DFT results

When AlLaMgPd<sub>2</sub> (space group P4/nmm) is calculated with SevenNet-0 (machine-learned potential) (remark: without LO-TO splitting), the highest zone-center phonon frequency is 286 cm-1.

When C<sub>2</sub>InSiZr<sub>4</sub> (space group P-6m2) is calculated with PET-OMat-S (machine-learned potential) (remark: without LO-TO splitting), the highest zone-center phonon frequency is 554 cm-1.

We ran DFT (PBEsol) on Ga<sub>2</sub>Mg<sub>3</sub>Rh (space group Immm) (remark: without LO-TO splitting) and found that its highest zone-center phonon frequency is 300 cm-1.

We ran DFT (PBEsol) on Ga<sub>3</sub>Mg<sub>2</sub>Pd<sub>2</sub> (space group C2/m) (remark: without LO-TO splitting) and found that its highest zone-center phonon frequency is 270 cm-1.